Calculations on Si→C substitution at the Ti5Si3(0001)/Si(111) junction interface (1.95 × 10¹⁴ atoms per square centimeter) with DFT (r2SCAN) (remark: another sort of site lies lower; a lone dopant may differ; an idealized interface; this method failed its lab check) yield a change in n-type Schottky barrier height (doped − undoped) of -0.07 eV. Calculations on monolayer BiOI on Pd(110) with r2SCAN+rVV10 yield an unrelaxed W_sep of 1.072 J m-2, a sheet-to-surface distance of 1.825 Å, a WF of the contact of 4.871 eV and a vacuum level with the sheet relative to that without it of -0.307 eV.